One impact of a neutral 25 eV Ar atom on α-cristobalite SiO2(101) surface carrying 4.9 OCH3 per nm² (polar angle 0°, incoming line 2.00 Å from H (1.9 Å above top) and 1.51 Å from H (0.6 Å above top), 0 K substrate, depths below the host's highest atom, negative above it) was studied in r2SCAN molecular dynamics (remark: one trajectory, not a mean), where its shortest projectile–atom distance in the 1.2 fs snapshot equals 2.99 Å, its shortest projectile–atom distance in the 7.1 fs snapshot equals 2.55 Å, its shortest projectile–atom distance in the 13 fs snapshot equals 2.24 Å, its shortest projectile–atom distance in the 19 fs snapshot equals 2.16 Å, its shortest projectile–atom distance in the 25 fs snapshot equals 1.87 Å and its shortest projectile–atom distance in the 31.1 fs snapshot equals 1.80 Å.
One impact of a neutral 50 eV Ar atom on F-Si(100)(2×1) with one Si-F bond on each dimer atom (θi = 0°, aim point 0.1 Å off the centre of the largest gap between the top atoms, impact parameters 1.89 Å to Si (1.2 Å below the top) and 0.15 Å to Si (2.5 Å below the top), T = 0 K, depth zero at the host's topmost atom and positive inward) was studied in r2SCAN molecular dynamics (remark: one trajectory, not a mean), where its shortest projectile–atom distance in the 0.8 fs snapshot equals 3.28 Å, its shortest projectile–atom distance in the 5 fs snapshot equals 2.96 Å, its shortest projectile–atom distance in the 9.2 fs snapshot equals 2.76 Å, its shortest projectile–atom distance in the 13.4 fs snapshot equals 2.70 Å, its shortest projectile–atom distance in the 17.6 fs snapshot equals 2.75 Å and its shortest projectile–atom distance in the 21.8 fs snapshot equals 2.33 Å.